Relaxed structures from a DFT study of a free-standing (100) film of 6 cation layers cut from cubic (Fm-3m) ZrO2; with 1 H2O taken up on each face per 26 Å² cell

They can include metastable forms, forms that only their symmetry keeps from distorting, and reference structures, such as a clean host or a free molecule. Many lattices were held, and may come from another functional. Learned potentials proposed many of the starting structures, and made any amorphous part.

A film (4 H, 26 O and 12 Zr atoms), relaxed in r2SCAN+rVV10:
42
Lattice="5.0797 0 0 0 5.0797 0 0 0 30.9" pbc="T T F"
H 3.311 4.719 6.993
H 5.075 2.262 7.535
O 3.845 4.133 7.533
O 4.45 1.57 7.84
O 1.304 3.528 7.867
Zr 2.816 2.704 8.804
Zr 0.252 4.943 8.854
O 1.957 0.945 9.343
O 4.11 3.729 10.059
O 4.387 1.139 10.473
O 1.558 3.7 10.496
Zr 2.86 0.076 11.307
Zr 0.117 2.658 11.625
O 1.608 1.364 12.227
O 3.747 3.792 12.64
O 4.025 1.249 13.023
O 1.171 3.742 13.239
Zr 2.535 2.335 13.975
Zr 4.908 4.883 14.268
O 0.995 1.408 14.939
O 3.573 3.61 15.265
O 3.606 1.062 15.626
O 0.936 4.001 15.967
Zr 4.956 2.313 16.625
Zr 2.521 4.865 16.905
O 1.48 1.49 17.592
O 3.87 3.603 17.873
O 3.937 1.068 18.248
O 1.451 4.022 18.656
Zr 2.594 2.354 19.253
Zr 4.967 4.919 19.59
O 1.123 1.377 20.366
O 3.604 3.697 20.465
O 3.652 1.201 20.844
O 0.932 3.983 21.442
Zr 2.167 0.37 22.057
Zr 4.639 2.605 22.072
O 0.671 1.262 23.028
O 3.713 4.313 23.103
O 3.129 1.835 23.323
H 4.353 4.999 23.382
H 2.581 2.361 23.907

A film (4 H, 26 O and 12 Zr atoms), relaxed in r2SCAN+rVV10:
42
Lattice="5.0797 0 0 0 5.0797 0 0 0 31" pbc="T T F"
H 0.308 1.404 7.02
O 0.904 0.868 7.546
H 2.775 4.724 7.545
O 3.465 0.272 7.85
O 1.509 3.415 7.894
Zr 2.332 1.898 8.816
Zr 0.091 4.467 8.875
O 4.095 2.752 9.331
O 1.298 0.628 10.081
O 3.884 0.327 10.482
O 1.304 3.195 10.536
Zr 4.941 1.862 11.299
Zr 2.365 4.631 11.66
O 3.64 3.095 12.189
O 1.242 1.063 12.665
O 3.783 0.676 13.058
O 1.409 3.698 13.36
Zr 2.723 2.207 13.981
Zr 0.189 5.012 14.341
O 3.98 3.494 14.905
O 1.274 1.456 15.314
O 3.802 1.073 15.687
O 1.096 4.115 16.097
Zr 4.888 2.596 16.661
Zr 2.354 0.322 17.021
O 3.667 3.911 17.642
O 1.294 1.854 17.944
O 3.835 1.466 18.336
O 1.436 4.515 18.813
Zr 2.711 2.978 19.341
Zr 0.136 0.668 19.703
O 1.193 2.203 20.52
O 3.772 4.415 20.466
O 3.779 1.902 20.921
O 0.981 4.858 21.671
Zr 4.985 3.143 22.127
Zr 2.744 0.633 22.185
O 3.567 4.196 23.108
O 1.611 2.26 23.151
O 4.172 1.663 23.457
H 2.301 2.887 23.457
H 4.768 1.126 23.98

A film (4 H, 26 O and 12 Zr atoms), relaxed in r2SCAN+rVV10:
42
Lattice="5.0797 0 0 0 5.0797 0 0 0 30.9" pbc="T T F"
H 1.909 4.745 6.992
O 1.308 4.229 7.53
H 4.501 2.955 7.598
O 0.695 1.706 7.772
O 3.812 3.588 7.908
Zr 4.942 0.213 8.732
Zr 2.069 2.737 8.868
O 3.153 0.975 9.306
O 0.784 3.979 10.049
O 0.853 1.448 10.334
O 3.221 3.524 10.65
Zr 2.217 0.186 11.275
Zr 4.887 2.785 11.604
O 3.854 0.988 12.131
O 1.18 4.062 12.643
O 1.143 1.522 12.941
O 3.847 3.557 13.319
Zr 4.87 0.249 13.939
Zr 2.194 2.798 14.24
O 3.221 1.057 14.818
O 0.843 4.052 15.264
O 0.801 1.507 15.569
O 3.317 3.683 15.945
Zr 2.153 0.224 16.567
Zr 4.892 2.797 16.898
O 3.493 1.389 17.531
O 1.323 3.868 17.886
O 0.995 1.305 18.212
O 4.002 3.693 18.681
Zr 2.493 2.389 19.202
Zr 0.184 4.992 19.592
O 3.807 1.209 20.213
O 1.739 3.891 20.501
O 1.38 1.366 20.828
O 4.481 4.222 21.563
Zr 2.784 0.207 21.973
Zr 0.654 2.735 22.176
O 3.978 1.752 22.954
O 2.013 3.796 23.096
O 1.499 1.224 23.437
H 3.327 2.329 23.396
H 0.974 0.574 23.908

A film (4 H, 26 O and 12 Zr atoms), relaxed in r2SCAN+rVV10:
42
Lattice="5.0797 0 0 0 5.0797 0 0 0 30.7" pbc="T T F"
H 3.937 1.427 6.999
H 2.385 4.787 7.545
O 3.539 0.955 7.742
O 1.699 4.146 7.841
O 4.312 3.36 7.984
Zr 2.741 2.641 8.983
Zr 5.059 4.873 9.002
O 1.535 1.101 9.872
O 4.042 1.328 10.311
O 1.167 3.677 10.321
O 3.684 3.908 10.336
Zr 2.493 0.13 11.459
Zr 5.034 2.625 11.592
O 1.062 1.316 12.688
O 3.57 1.32 12.84
O 1.477 3.91 12.833
O 4.007 3.857 12.865
Zr 0.005 0.09 14.069
Zr 2.55 2.66 14.093
O 1.477 1.344 15.304
O 1.041 3.89 15.348
O 4.034 1.352 15.358
O 3.598 3.882 15.42
Zr 2.519 0.113 16.624
Zr 5.07 2.632 16.645
O 1.069 1.321 17.86
O 3.601 1.368 17.879
O 1.498 3.854 17.862
O 4.005 3.851 18.036
Zr 0.018 0.101 19.121
Zr 2.578 2.652 19.255
O 3.869 1.105 20.412
O 1.371 1.367 20.389
O 1.034 3.882 20.377
O 3.544 3.595 20.856
Zr 2.275 0.037 21.741
Zr 0.035 2.349 21.708
O 0.746 0.792 22.732
O 1.534 3.406 22.876
O 3.421 1.546 22.971
H 2.173 2.721 23.174
H 3.919 1.154 23.701

A film (4 H, 26 O and 12 Zr atoms), relaxed in r2SCAN+rVV10:
42
Lattice="5.0797 0 0 0 5.0797 0 0 0 30.6" pbc="T T F"
H 4.218 3.671 6.985
H 2.545 0.56 7.214
O 1.871 1.224 7.474
O 3.774 4.347 7.539
O 4.463 2.02 7.613
Zr 0.172 0.469 8.522
Zr 2.896 2.625 8.75
O 1.543 4.121 9.237
O 3.84 1.125 9.917
O 1.303 1.48 10.112
O 3.884 3.666 10.351
Zr 2.392 4.995 11.052
Zr 4.932 2.292 11.459
O 1.494 3.451 12.057
O 3.642 0.929 12.459
O 1.112 0.974 12.734
O 4.023 3.413 13.059
Zr 2.393 2.306 13.748
Zr 4.904 4.998 14.042
O 1.228 3.634 14.767
O 3.796 1.381 15.057
O 1.263 1.139 15.354
O 3.862 3.983 15.678
Zr 0.165 2.598 16.382
Zr 2.665 0.218 16.672
O 1.046 4.172 17.401
O 3.945 1.558 17.666
O 1.413 1.592 17.954
O 3.538 4.191 18.387
Zr 0.13 0.234 18.973
Zr 2.654 2.635 19.365
O 1.057 3.868 20.167
O 3.822 1.157 20.267
O 1.289 1.345 20.476
O 3.485 3.542 21.179
Zr 4.972 2.218 21.778
Zr 2.108 5 21.762
O 0.573 0.638 22.79
O 1.365 3.286 22.872
O 3.27 1.36 22.951
H 2.038 2.62 23.132
H 3.813 0.907 23.615

A film (4 H, 26 O and 12 Zr atoms), relaxed in r2SCAN+rVV10:
42
Lattice="5.0797 0 0 0 5.0797 0 0 0 30.8" pbc="T T F"
H 1.977 4.717 6.985
H 4.737 2.836 7.462
O 1.469 4.105 7.52
O 4.018 3.467 7.692
O 0.851 1.53 7.996
Zr 2.393 2.596 8.731
Zr 0.046 5.01 8.892
O 3.325 0.879 9.318
O 1.224 3.629 10.06
O 3.776 3.649 10.314
O 0.8 0.979 10.661
Zr 2.551 5 11.277
Zr 0.01 2.639 11.602
O 3.298 1.597 12.122
O 1.294 4.009 12.648
O 3.831 3.98 12.907
O 0.756 1.61 13.356
Zr 2.565 2.62 13.922
Zr 0.034 4.998 14.24
O 3.298 0.932 14.789
O 1.295 3.626 15.277
O 3.835 3.626 15.523
O 0.758 0.932 16.011
Zr 2.574 4.998 16.56
Zr 0.026 2.62 16.878
O 3.297 1.61 17.444
O 1.292 3.981 17.893
O 3.835 4.009 18.152
O 0.76 1.597 18.677
Zr 2.551 2.639 19.198
Zr 0.013 5 19.523
O 3.342 0.98 20.139
O 1.238 3.65 20.486
O 3.766 3.629 20.74
O 0.787 0.88 21.482
Zr 2.588 5.011 21.908
Zr 4.935 2.597 22.069
O 3.393 1.531 22.804
O 1.48 3.468 23.108
H 2.199 2.837 23.339
O 4.011 4.106 23.28
H 4.519 4.717 23.815
